Simulation summary

- trigonal Bi$_{2}$ZnMgBa in P3m1: r2SCAN+rVV10 DOS(E$_{F}$) (with SOC) 0.018 per eV per atom